| Compound | Space group | System | Method | Result |
|---|---|---|---|---|
| SrCo2Ge2 | I4/mmm, tetragonal | - | r2SCAN | heat of formation -0.4 eV/atom |
| Mn2Ni4GaGe | C2/m, monoclinic | - | r2SCAN | heat of formation -0.3 eV/atom |
| ScAl4CON3 | R3m, rhombohedral | start: HSE06 | GW (G0W0 from HSE06) | calculated electronic band gap 2.8 eV |
| BaLaScHfO6 | F-43m, cubic | - | r2SCAN | mean atomic volume 14 A^3/atom |
| Lu5Ir3 | P63/mcm, hexagonal | - | r2SCAN | heat of formation -0.9 eV/atom |
| CaYNiSi2 | C2/m | - | r2SCAN | heat of formation -0.7 eV/atom |
| ordered Ba2.5Sr0.5O5C | P21, monoclinic | - | G0W0 from r2SCAN | G0W0-corrected r2SCAN minimum direct band gap 6.12 eV; minimum direct gap minus fundamental gap from G0W0 on top of r2SCAN 0.15 eV |
| Sr3CuFe2O8 | P4/mmm | - | r2SCAN | heat of formation -2.1 eV/atom |